Mo1 O9 Te1 W1 in No. 156 | PBEsol | electron effective mass m* 0.58 mₑ
Cd3 Se2 Te2 Zn1 in No. 35 | PBEsol+D3 | electron effective mass m* 0.06 mₑ
monoclinic KH2N | PBE | electron effective mass m* 0.45 mₑ
Mo2 S1 Se2 Te1, 2D slab | r2SCAN | electron effective mass m* 0.48 mₑ
WS2 in P63/mmc | LDA | electron effective mass m* 0.49 mₑ
Cs1 H4 Rb3 in No. 221 | PBE | electron effective mass m* 0.48 mₑ
Al2 In1 O6 Y1 in No. 146 | RPBE | electron effective mass m* 0.38 mₑ
Al1 Cl3 in No. 12 | PBE+D3(BJ) | electron effective mass m* 1.05 mₑ
O5 Ta2 in No. 55 | PBE | electron effective mass m* 0.74 mₑ
YScAl3N5 in Cm | LDA | electron effective mass m* 0.42 mₑ
B3 N2 P1 in No. 36 | GFN1-xTB (tight binding) | electron effective mass m* 1.30 mₑ
Al2 As6 Ga1 In3 in No. 6 | PBE+D3 (remark: doubtful: the gap is so narrow that the bands may be inverted) | electron effective mass m* 0.03 mₑ
Ge2 O8 Ru1 Ti1 in No. 44 | r2SCAN (remark: doubtful) | electron effective mass m* 2.67 mₑ
Mo1 S3 Se1 W1 in No. 6, 2D slab, 1 layer | optB86b-vdW (remark: doubtful) | electron effective mass m* 0.49 mₑ
MnZnF2Cl2 in Cmmm | PBEsol | electron effective mass m* 0.62 mₑ
WMoO6 in Pmn21, sheet, 1 layer | rVV10 | electron effective mass m* 0.53 mₑ